Simulation summary

monoclinic barium strontium magnesium bromide BaSr2MgBr8 [#10]; r2SCAN+rVV10; E_f -2.19 eV per atom
cubic KRaGdWO6 [#216]; r²SCAN; E_f -2.92 eV per atom
SmRhBi [Pnma]; r²SCAN; E_f -0.83 eV per atom
hexagonal Nb4AlC2As [#187]; r²SCAN; E_f -0.65 eV per atom
rhombohedral vanadium ruthenium nitride V2RuN [#160]; r²SCAN; E_f -0.79 eV per atom
Ho3Tm5N8 [R-3m]; r²SCAN; E_f -2.10 eV per atom
Pb2FeO5 [Cmcm]; r2SCAN+U; E_f -1.17 eV per atom
rhombohedral Y8Si3PS4 [#166]; r²SCAN; E_f -1.74 eV per atom
monoclinic Mn4O(PO4)2 [#14]; r2SCAN+U; E_f -2.37 eV per atom
rhombohedral cesium palladium fluoride CsPdF6 [#166]; r²SCAN; E_f -1.79 eV per atom
rhombohedral ScAl2CON [#166]; r²SCAN; E_f -1.81 eV per atom
monoclinic potassium strontium thorium sulfide K2SrThS4 [#10]; r2SCAN+rVV10; E_f -2.10 eV per atom